Calculated properties

Within ωB97X-D3(BJ), the gas-phase reaction HN(CH3)2 + Si(NH2)4 → NH3 + Si(NH2)3(N(CH3)2) (second reactant: a molecular model of an amino group; surface modeled: silicon nitride) is found to have an activation entropy at 298 K and 1 bar relative to the separated reactants on the singlet surface of -177.7 J/(mol K) and a change in zero-point energy on going from the free reactants to the singlet transition state of -3.4 kJ mol⁻¹.
the gas-phase oxygen transfer MoCl4 + N2O → MoOCl4 + N2 was studied in ωB97X-D3(BJ) (remark: spin-contaminated), where its activation entropy at 298 K and 1 bar relative to the separated reactants on the singlet surface equals -145.8 J/(mol K) and its change in zero-point energy on going from the free reactants to the singlet transition state equals -4.9 kJ mol⁻¹.
the gas-phase reaction Si(CH3)3(N(CH3)2) + Si(NH2)4 → Si(CH3)3(NHSi(NH2)3) + HN(CH3)2 (second reactant: a molecular model of an amino group; surface modeled: silicon nitride) was studied in ωB97X-D3(BJ), where its activation entropy at 298 K and 1 bar relative to the separated reactants on the singlet surface equals -195.3 J/(mol K) and its change in zero-point energy on going from the free reactants to the singlet transition state equals 2.6 kJ mol⁻¹.
Within ωB97X-D3(BJ), the formation of GeCl<sub>3</sub>SiCl<sub>3</sub> from GeCl<sub>4</sub> and SiCl<sub>2</sub> via gas-phase insertion is found to have an activation entropy at 298 K and 1 bar relative to the separated reactants on the singlet surface of -160.4 J/(mol K) and a change in zero-point energy on going from the free reactants to the singlet transition state of 2.1 kJ mol⁻¹.
the gas-phase reaction SnCl<sub>4</sub> + HCOOH → Sn(HCOO)Cl<sub>3</sub> + HCl was studied in ωB97X-D3(BJ), where its activation entropy at 298 K and 1 bar relative to the separated reactants on the singlet surface equals -157.8 J/(mol K) and its change in zero-point energy on going from the free reactants to the singlet transition state equals -6.1 kJ mol⁻¹.
the silylation channel of the gas-phase RhCl(CO)<sub>2</sub> + Si<sub>2</sub>H<sub>6</sub> reaction leading to Rh(SiH<sub>3</sub>)(CO)<sub>2</sub> + SiH<sub>3</sub>Cl was studied in ωB97X-D3(BJ), where its activation entropy at 298 K and 1 bar relative to the separated reactants on the singlet surface equals -162.9 J/(mol K) and its change in zero-point energy on going from the free reactants to the singlet transition state equals 4.3 kJ mol⁻¹.
Within ωB97X-D3(BJ), the gas-phase addition RuO4 + SiH2Cl2 → RuO3(SiH2ClO)Cl is found to have an activation entropy at 298 K and 1 bar relative to the separated reactants on the singlet surface of -153.2 J/(mol K) and a change in zero-point energy on going from the free reactants to the singlet transition state of 2.8 kJ mol⁻¹.
the abstraction reaction SiF<sub>4</sub> + SiH<sub>3</sub> → SiF<sub>3</sub> + SiH<sub>3</sub>F in the gas phase was studied in ωB97X-D3(BJ), where its doublet TS entropy relative to isolated reactants (T = 298 K, p = 1 bar) equals -125.5 J/(mol K) and its ΔZPVE from the separated reactants to the doublet TS equals 6.3 kJ mol⁻¹.